HSE06 hybrid DFT run on InLiSn (F-43m) finished: formation energy = -0.12 eV/atom
r2SCAN-L run on tungsten phosphide WP (P6_3/mmc, #194), hexagonal wurtzite as starting point finished: formation energy = 0.29 eV/atom
PBEsol+D3(BJ) run on Ga4AlAs2Sb3 (Cm) (remark: doubtful: it includes the strain energy of another functional's geometry) finished: formation energy = -0.13 eV/atom
PET-OMAD-S (machine-learned potential) run on As3B3GaSb (P3m1, #156) finished: formation energy = 0.15 eV/atom
HSE06 hybrid DFT run on indium aluminum gallium phosphide InAlGa2P4 (Amm2, #38) finished: formation energy = -0.50 eV/atom
r2SCAN+rVV10 run on Pb5Ge3Si2 (R3m) (remark: doubtful: it includes the strain energy of another functional's geometry) finished: formation energy = 0.29 eV/atom
DFT (PBEsol) run on BaBr4I4Sr3 (I4mm, #107) finished: formation energy = -2.12 eV/atom
HSE06 hybrid DFT run on Mg2PtAg (P4/mmm) finished: formation energy = -0.60 eV/atom
optB88-vdW run on strontium iridium rhodium nitride Sr2IrRhN2 (Pmmm, #47) (remark: doubtful: it includes the strain energy of another functional's geometry) finished: formation energy = -0.75 eV/atom
DFT-LDA run on V-Rh-Co compound VRhCo4 (F-43m, #216) (remark: doubtful: it includes the strain energy of another functional's geometry) finished: formation energy = 0.01 eV/atom
PET-OMAD-S (machine-learned potential) run on AsBGaSb (Cc, #9) finished: formation energy = 0.07 eV/atom
OFR2 run on MoPt2Au2 (P-3m1) finished: formation energy = -0.09 eV/atom
BEEF-vdW run on yttrium scandium indium nitride YSc6InN8 (Cmmm, #65) (remark: doubtful: it includes the strain energy of another functional's geometry) finished: formation energy = -1.55 eV/atom
HSE06 hybrid DFT run on C2SbTi4Zn (P-6m2, #187) (remark: doubtful: it includes the strain energy of another functional's geometry) finished: formation energy = -0.71 eV/atom
DFT (PBEsol) run on cesium platinum hydride CsPtH2 (Cmcm, #63) finished: formation energy = -0.33 eV/atom
LAK run on indium lead antimonide InPbSb2 (R-3m, #166) finished: formation energy = 0.02 eV/atom
DFT (PBEsol) run on Hf-Ti-Nb-Ga compound HfTiNbGa (P4mm, #99) finished: formation energy = -0.28 eV/atom
MS0 run on Al3AsInSb3 (R3m, #160) finished: formation energy = -0.28 eV/atom
r2SCAN+D3(BJ) run on As2BaO11V2 (R-3m, #166) finished: formation energy = -2.08 eV/atom
PET-OMAD-S (machine-learned potential) run on tantalum titanium vanadium silicide Ta2TiVSi4 (Pmm2, #25) finished: formation energy = -0.42 eV/atom
HSE06 hybrid DFT run on Zr-Ta-Ni compound Zr3TaNi2 (Fmm2, #42) finished: formation energy = -0.23 eV/atom
r2SCAN+SOC run on titanium molybdenum nitride TiMoN (P4/nmm, #129) finished: formation energy = -1.19 eV/atom
DFT (PBEsol) run on AlC2GeMo4 (P-6m2, #187) finished: formation energy = -0.19 eV/atom
HSE06 hybrid DFT run on TaRu2 (Cmmm) finished: formation energy = -0.35 eV/atom